Simulation summary

compound	theory	density of states within about 0.4 eV of the Fermi energy [states/eV per atom]
A15 V3Pd	HSE	0.890